| formula | symmetry | system | functional | remark | result |
|---|---|---|---|---|---|
| B- and P-doped silica glass with B:P:Si = 3:2:14 (simulated as Si28B6P4O75) | - | reaction Si-O + CH3OH → Si-OCH3 + H-O of one molecule with one Si-O bond, one site selected for low TS energy, d(Si–O) = 1.66 Å, ∠Si–O–P = 123°, attacked Si with 4 O neighbors, leaving O with 1 P and 1 Si | r2SCAN+rVV10 | barely checked against measurements; the glass is a bond-switching model; other bonds change too; probably about 0.2 eV too low, to judge by coupled cluster on molecules; includes a lasting rearrangement of the glass; a higher saddle may lie on the way | transition-state energy (relative to the free gas and the empty glass) 0.02 eV |
| monoclinic HfO2 | P2_1/c | W dopant on a Hf site next to a Si dopant on a Hf site, charge -1, spin 1/2, about C1 symmetry, nucleus: O with 1 Si at 1.67 Å and 2 Hf at 2.11 to 2.19 Å, 4.89 Å from the atom with the most spin | HSE06 hybrid DFT | may be spin-contaminated | principal ¹⁷O hyperfine value (smallest in size) 53.3 MHz; principal ¹⁷O hyperfine value (middle in size) 55.0 MHz; principal ¹⁷O hyperfine value (largest in size) 79.7 MHz; core-polarization part of the isotropic ¹⁷O hyperfine coupling -5.37 MHz |
| α-cristobalite SiO2(101) with 2.4 OSiMe3 and 2.4 OH per nm² | - | Br atom (bonded to Ti; one of 4 alike) of intact adsorbed TiBr4, coverage 0.61 per nm² | HSE06 ΔSCF on r2SCAN+rVV10 geometries | not checked against measurements; one of several forms of this termination | core-level Br 3d5/2 binding-energy shift (relative to Br bonded to Ti in gaseous TiBr4) -1.93 eV |
| ScF3 (100) facet at its site of sixfold coordination | - | top Sc atom (originally bonded to 6 F) carrying 2 PMe3, periodic surface cell, 1.62 nm² in area | r2SCAN+rVV10 | a state may be metastable | Bader charge of the Sc atom 2.12 e; total Bader charge of the ligands 0.29 e; outward displacement of the Sc atom 2.67 Å; length of the Sc atom's shortest bond to the surface 2.02 Å; number of the Sc atom's remaining bonds to the surface 3 |
| Si(OEt)4 adsorbed on bare Pd(111) | - | coverage 0.95 per nm², intact | r2SCAN+rVV10 | - | deformation energy of the surface 0.02 eV; deformation energy of the adsorbate 0.18 eV; interaction energy of the deformed adsorbate and surface -1.91 eV; nonlocal dispersion term of the adsorption energy -0.99 eV |
| non-crystalline In–Ga–Zn oxide with [In]:[Ga]:[Zn] = 1:4:1 | - | Ga atom (bonded to 4 O; to 5 O without the defect; 2.36 Å from the defect) at an O vacancy (charge +2; the missing O was bonded to 2 Ga and 1 Zn; nearest metals Ga at 2.1 Å, Ga at 2.4 Å, Ga at 2.8 Å, Ga at 3.0 Å and Zn at 3.2 Å) | r2SCAN meta-GGA | not checked against measurements; a learned potential made the glass; without the cell's charged background, about 0.2 eV higher per unit of positive charge; with the core hole its sign may differ | initial-state Ga 1s binding-energy shift (relative to its element's mean in the defect-free film) 0.02 eV; initial-state Ga 1s binding-energy shift (relative to the same atom without the defect) 0.46 eV |
| amorphous Ga-Zn oxide (Ga:Zn = 1:2) | - | O atom (bonded to 1 Ga and 3 Zn; to 1 Ga and 2 Zn without the defect; 3.58 Å from the defect) at interstitial H (charge -1; as a hydroxyl; nearest metals Ga at 2.4 Å, Zn at 2.5 Å, Zn at 2.5 Å, Zn at 2.7 Å and Zn at 2.7 Å) | r2SCAN meta-GGA | such values missed their lab check; a learned potential made the glass; metals trap two of the electrons, and in HSE06 such forms are almost never as stable as charge +1; includes a lasting rearrangement of the glass | quadrupole coupling C_Q of ¹⁷O -3.06 MHz; field-gradient asymmetry η 0.40 |
| cubic ordered Mg0.125Zn0.875Se | F-43m | La dopant on a Zn site, ordered alloy, 4b site with 4 Se nearest neighbors at an average distance of 2.47 Å, chemical potentials set to those of the pure elements | r2SCAN with HSE06 band edges | not converged with the cell's size; not checked against measurements | formation energy with Fermi level in mid gap -1.88 eV; most stable charge with Fermi level in mid gap 1 e |
| Zn at the Σ5 (210)[001] symmetric tilt grain boundary in bcc W | - | substituting on the most open W site, one solute atom per 0.90 nm² | r2SCAN meta-GGA | this method missed its lab check | segregation energy from a substitutional site in bulk W (negative if bound) -0.46 eV |
| the reaction CO* → C* + O* on Mo(110) precovered with 8.9 Cl per nm² | - | 1.12 nm² cell | rev-vdW-DF2 | this method missed its lab check on clean surfaces' barriers; the barrier may be too high, as the path starts above the reactants' lowest state | activation barrier from the adsorbed reactant 1.36 eV; energy of the transition state less that on the clean surface, both relative to the gas 1.39 eV |
| reaction Hf(N(CH3)2)2CpN* → Hf(N(CH3)2)2(Cp)* + N* on Hf/N-terminated HfN(100) | - | - | RPBE//rev-vdW-DF2 | this method puts whole depositions too far uphill | reaction energy (each species adsorbed separately) 2.02 eV |
| pristine (10-10) facet of AlN | - | reaction NH2N(CH3)2(g) → NH2* + N(CH3)2* (dissociative adsorption; NH2 goes to the N atom and N(CH3)2 to the Al atom) at two top atoms that face each other across a trough (bare Al and bare N), simulation box cross-sectional area: 1.23 nm2 | rev-vdW-DF2//r2SCAN+rVV10 | r2SCAN+rVV10 missed its lab check on barriers | activation barrier (from the adsorbed state) 2.40 eV; transition-state energy (relative to the separated reactants) -0.26 eV; reverse barrier 0.77 eV |
| clean TiN(100) surface | - | surface Ti atom (bonded to 5 N, and to N of the adsorbate; 0.3 Å above the adsorbate-free surface's top heavy atom) beside the adsorbed product of the step SiH3* → SiH2* + H* (earlier: SiH3(NiPr2) dissociates at its bond to NiPr2), adsorbed at a surface density of 0.86 × 10¹⁴ per cm² | r2SCAN ΔSCF on r2SCAN+rVV10 geometries | its lab check passed, but had no case like this; the product may have lower forms | core-level Ti 2p3/2 binding-energy shift (relative to the substrate's own line) 0.59 eV; initial-state part of the Ti 2p3/2 shift (relative to the substrate's own line) 0.53 eV; final-state (screening) part of the Ti 2p3/2 shift (relative to the substrate's own line) 0.06 eV |
| iridium(111) carrying a quarter monolayer of oxygen in fcc hollows, (2×2) | - | band of the skeletal bend at CH bonded to two C and Ru (mixed with the C-C stretch of CH bonded to two C and Ru; the highest in wavenumber of 3 such; one mode per cell) at the reacting site after the step Ru(EtCp)2 → C14H17Ru* + H* (Ru(EtCp)2 dissociates at a C-H bond of an ethyl's CH3), computational cell 1.0 nm² in area | rev-vdW-DF2 | not checked against measurements; the product may have lower forms | infrared intensity (per cell, field normal to the surface) 0.2 km/mol |
| gas-phase dissociative ionization e⁻ + Si(NH2)(OMe)3 → Si(OMe)3⁺ + NH2 + 2 e⁻ | - | - | CCSD(T)//ωB97X-D3(BJ) | not checked against measurements | thermochemical threshold energy at 0 K 10.99 eV |
| ordered Hf0.5Zr0.5O2 | Pc | O vacancy next to a W dopant on a Hf site, polar orthorhombic phase, Hf and Zr in alternate (001) planes, charge 0, spin 1, on the O site with 2 Hf and 2 Zr at a mean 2.19 Å, about C1 symmetry, nucleus: O with 1 Hf at 2.14 Å, 2 Zr at 2.15 to 2.21 Å and 1 W at 2.17 Å, 2.17 Å from the atom with the most spin | HSE06 hybrid DFT | - | principal ¹⁷O hyperfine value (smallest in size) 0.55 MHz; principal ¹⁷O hyperfine value (middle in size) 2.43 MHz; principal ¹⁷O hyperfine value (largest in size) 7.19 MHz; core-polarization part of the isotropic ¹⁷O hyperfine coupling 0.35 MHz |